Compound, Symmetry, Functional, Electronic density of states near the Fermi level (within about 0.4 eV) [states/eV per atom]
Y2PdGa7, P-4m2, HSEsol, 0.249